Computed values

GGA-PBEsol predicts that Cs₂CdNiF₆ (Fm-3m) (remark: not the ground state) has a ΔHf of -2.28 eV per atom.

r²SCAN predicts that Ga₆NP₃As₂ (Pm) has a ΔHf of -0.39 eV per atom.

optPBE-vdW gives Fe₆Ga₄Si₅Ge₃ (Amm2) (remark: doubtful: it includes the strain energy of another functional's geometry) a ΔHf of -0.13 eV per atom.

r2SCAN+SOC predicts that RhCu5 (R32) (remark: doubtful: it includes the strain energy of another functional's geometry) has a ΔHf of 0.03 eV per atom.

PET-MAD-S 1.6 (machine-learned potential) gives InAlAsSb (Pmn2₁) a ΔHf of -0.34 eV per atom.

mBEEF gives CaYPd₄Al₂ (P-6m2) (remark: doubtful: it includes the strain energy of another functional's geometry) a ΔHf of -0.98 eV per atom.

optB88-vdW gives NbSn2S4Se2 (C2/m) (remark: doubtful: it includes the strain energy of another functional's geometry) a ΔHf of -0.55 eV per atom.

MS0 gives PtNi₂B (Cmcm) (remark: doubtful: it includes the strain energy of another functional's geometry) a ΔHf of -0.18 eV per atom.

LDA predicts that Ca₃Hf₂SnN₆ (C2/m) (remark: doubtful: it includes the strain energy of another functional's geometry) has a ΔHf of -1.55 eV per atom.

MACE-MPA-0 (machine-learned potential) gives Hf₂Nb₂TaTi₃C₈ (P1) a ΔHf of -0.83 eV per atom.

BLYP gives CdZn₆Te₇ (R3m) (remark: doubtful: it includes the strain energy of another functional's geometry) a ΔHf of -0.45 eV per atom.

SevenNet-l3i5 (machine-learned potential) predicts that a two-dimensional crystal of CrAlSe₃ (Cmc2₁) (1 layer) (remark: doubtful: it includes the strain energy of another functional's geometry) has a ΔHf of -0.71 eV per atom.

GGA-PBEsol predicts that BeO₂ (Pa-3) has a ΔHf of -1.53 eV per atom.

GGA-PBEsol predicts that Ta₂Ti₃NbW₈Cr₂ (Pm) has a ΔHf of 0.02 eV per atom.

AM05 gives Ba₃SrSe₃Te (Pmmm) (remark: doubtful: it includes the strain energy of another functional's geometry) a ΔHf of -1.92 eV per atom.

BLYP predicts that Mg₂La₃Cd (Amm2) (remark: doubtful: it includes the strain energy of another functional's geometry) has a ΔHf of -0.11 eV per atom.